DFT results

At the LAK level, Tl4C2SeS5 (C2) (remark: doubtful: it includes the strain energy of another functional's geometry) shows a formation energy of -0.23 eV per atom.
According to vdW-DF-C09, a neutral oxygen monovacancy (V$_\text{O}$) (site 2 of 8) in CdZnGeO$_4$ (No. 8) (vs. pure elements, 28 atoms/cell) (remark: doubtful: it includes the strain energy of another functional's geometry) has a formation energy E$_f$ of 3.37 eV.
At the r2SCAN meta-GGA level, the (110) surface of V3Ru (Fm-3m) (10.4 Å film) shows an average nearest-neighbor distance of 2.519 angstrom, a slab thickness between the outermost nuclei of 8.468 angstrom and a shortest interatomic distance of 2.488 angstrom.
At the WC level, a neutral sulfur monovacancy (V$_\text{S}$) in a sheet of GaSF (supercell size: 48 atoms) (remark: doubtful) shows a CBM depth below vacuum of 4.48 eV.
According to r2SCAN meta-GGA, Ag$_4$Zn$_4$Al$_3$GaTe$_{12}$ (No. 1) has a m$_e$* of 0.14 mₑ.
At the GGA-PBEsol level, aluminum-site gallium (Ga$_\text{Al}$) (next to 2 Al) in intermetallic Y$_3$CuAl$_3$ (No. 2) (site fraction 1/12) shows a substitutional energy of -0.65 eV.
According to r2SCAN meta-GGA, intermetallic MgCoZn$_{12}$ (No. 12) has a mean atomic volume of 14.2 Å³ per atom.
According to OFR2, tantalum-site hafnium (Hf$_\text{Ta}$) (site 1 of 2) in Ta$_4$InC$_2$P (No. 187) (site fraction 1/16) (remark: doubtful: it includes the strain energy of another functional's geometry) has a substitutional energy of -0.91 eV.
According to SevenNet-l3i5 (machine-learned potential), Hf2TaTiO8 (C222) has a mean atomic volume of 13.5 Å³ per atom.
At the TPSS level, the tantalum vanadium nitride Ta$_{17}$VN$_{18}$ (No. 160) shows an electronic density of states near the Fermi level (within about 0.4 eV) of 0.059 states/eV per atom.
According to PET-MAD-S 1.6 (machine-learned potential), intermetallic Ta$_6$PdRhPt$_4$ (No. 139) has a mean atomic volume of 16.0 Å³ per atom.
At the GGA-PBEsol level, iron-site beryllium (Be$_\text{Fe}$) in intermetallic FeIr$_3$ (No. 123) (site fraction 1/8) shows a lattice constant a of 3.763 angstrom, a cell length c of 3.759 angstrom, an average distance from the impurity site to the 12 nearest atoms of 2.659 angstrom and a relative change in volume per atom of -0.412 %.
According to r2SCAN+D3(BJ)-ATM, a neutral bromine monovacancy (V$_\text{Br}$) (12-fold site) in layered antiperovskite Li$_7$O$_2$Br$_3$ (No. 139) (supercell size: 24 atoms) has a total magnetization of the cell of 1 μ_B and a largest on-site spin moment of 0.035 μ_B.
According to HISS, the (100) facet of intermetallic EuZn$_2$Sn$_2$ (No. 129) (film 4.5 angstroms in thickness) has a work function of 4.24 eV.
At the r2SCAN+rVV10 level, the (11$\bar{2}$0) facet of HNiOCl (No. 186) (film 5.0 angstroms in thickness) shows a calculated bandgap of 1.44 eV.
According to PBEsol+DMFT, the (010) facet of lanthanum scandium titanium oxide La$_2$ScTiO$_6$ (No. 14) (film 5.7 angstroms in thickness) has a calculated bandgap of 0.78 eV.
At the GGA-PBEsol level, the (110) facet of NH$_4$At (No. 215) (film 15.4 angstroms in thickness) shows an ionisation energy of 4.89 eV.
At the SevenNet-l3i5+D3(BJ) (machine-learned potential) level, Mn substituting for Zn in stannite Cu2ZnGeSe4 (I-42m) (1 in 4) shows a substitutional energy of 0.25 eV.
At the r2SCAN+D3(BJ) level, Mo$_5$S$_7$SeTe$_2$ (No. 8) shows a hole eff. mass (directional harmonic avg.) of 0.943 mₑ.
According to DFT-LDA, the (010) surface of YNiAl3 (Pnma) (8.0 Å film) has a work function of 4.19 eV.
According to GGA-PBEsol, the (11-20) surface of MoGeO2 (R-3m) (4.2 Å film) has a work function of 3.80 eV.
At the rVV10 level, a neutral tantalum monovacancy (V$_\text{Ta}$) in TaOCl$_2$Br (No. 12) (vs. pure elements, 30 atoms/cell) shows a formation energy E$_f$ of 10.45 eV.
According to HSE06 hybrid DFT, a neutral tungsten monovacancy (V$_\text{W}$) in intermetallic WFeIr$_6$ (No. 123) (vs. pure elements, 32 atoms/cell) (remark: doubtful: it includes the strain energy of another functional's geometry) has a formation energy E$_f$ of 5.23 eV.
At the PBEsol+D3(BJ) level, a neutral Al vacancy (site 5 of 8) in Al8PAs3Sb4 (Pm) (32-atom cell, from the pure elements) (remark: doubtful: it includes the strain energy of another functional's geometry) shows a formation energy E$_f$ of 2.48 eV.
According to r2SCAN+SOC, the (110) facet of intermetallic ScAuAg (No. 107) (film 12.4 angstroms in thickness) has an electronic density of states near the Fermi level (within about 0.2 eV) of 0.520 states/eV per atom.
According to HSE06 hybrid DFT, N substituting for O in Cs2WO2F4 (C2/m) (1 in 8) has a calculated largest gap near E$_F$ of 2.440 eV, a calculated occupied-unoccupied gap of 2.440 eV, a total magnetization of the cell of 1 μ_B and a largest on-site spin moment of 0.674 μ_B.
According to HSE06 hybrid DFT, the (11$\bar{2}$0) facet of cobalt nickel indium antimonide Co$_2$Ni$_2$InSb (No. 187) (film 8.5 angstroms in thickness) (remark: not the ground state) has a calculated bandgap of 0.00 eV.
At the DFT-LDA level, Sc2Pd2Ag (P4/mbm) shows an electronic density of states near the Fermi level (within about 0.4 eV) of 0.713 states/eV per atom.
At the r2SCAN meta-GGA level, the (001) surface of MgPd2As (Pnma) (14.0 Å film) shows an average nearest-neighbor distance of 2.540 angstrom, a slab thickness between the outermost nuclei of 12.92 angstrom and a shortest interatomic distance of 2.422 angstrom.
According to LDA+U, the sodium lithium neptunium oxide Na$_2$Li$_2$NpO$_5$ (No. 8) (remark: doubtful) has a calculated largest gap near E$_F$ of 2.667 eV.
According to rev-vdW-DF2, the (100) surface of In3GaAl2N6 (C2) (14.9 Å film) has an ionisation energy of 5.40 eV.
According to SevenNet-0 (machine-learned potential), TiZn6 (R-3m) has an arithmetic mean of the Voigt and Reuss shear moduli of 15.10 GPa, a Young's modulus (Voigt–Reuss–Hill average) of 42.11 GPa, a C$_{11}$ of 108.7 GPa, a C$_{12}$ of 64.90 GPa, a C$_{13}$ of 44.41 GPa and a C$_{33}$ of 85.83 GPa.